{"compound": "rhombohedral Ti3CrCN3", "space_group": "R3m, No. 160", "system": "neutral antisite N on the C sublattice, supercell size: 32 atoms", "method": "PBEsol+DMFT", "maximum PM-phase persistent d-shell moment [μB]": 1.990, "highest instantaneous on-site magnetic moment of the d electrons [μB]": 2.491}